First-principles data

With r2SCAN+rVV10, we obtain for the etch step (*O)3Si(CF3) + HCl(g) → (*O)2SiCl(CF3) + *OH (HCl breaking the Si-O back bond) on α-cristobalite SiO2(101) with 4.9 single silanols per nm² (1.63 nm² cell) a highest occupied level of the slab (before the step, relative to vacuum) of -8.40 eV, a lowest unoccupied level of the slab (before the step, relative to vacuum) of -1.65 eV and a change in the cell's outward dipole (at the transition state, from the surface before the step) of -0.18 e Å.

Calculations on the etch step (*Si)2(*SiH)CH + HCl(g) → (*Si)(*SiH)CH2 + *SiCl (HCl breaking the C-Si back bond; C in place of the reacting Si atom) on silicon (100) surface in the 2×1 reconstruction with one hydrogen atom at each end of every dimer (simulation cell of 1.18 nm²) with r2SCAN+rVV10 (remark: its k-points omit Γ, so the gap may be too wide) yield a highest occupied level of the slab (before the step, relative to vacuum) of -5.20 eV and a lowest unoccupied level of the slab (before the step, relative to vacuum) of -3.55 eV.

Calculations on the etch step (*N)SiF3 + HCl(g) → *NH + SiClF3(g) (HCl breaking the last Si-N back bond; once the site has reacted with 2 HF) on amorphous Si3N4 with 4.3 F and 4.3 NH per nm² (at the Si that starts bonded to F at 1.57, F at 1.57, F at 1.58 and N at 1.68 Å, whose 1.68 Å bond breaks, 1.16 nm² cell) with r2SCAN+rVV10 (remark: one patch of a glass that a learned potential made; one site of one small amorphous model; the reference surface relaxed to a lower form; the surface is metastable, as it has a lower form) yield a highest occupied level of the slab (before the step, relative to vacuum) of -6.39 eV and a lowest unoccupied level of the slab (before the step, relative to vacuum) of -2.17 eV.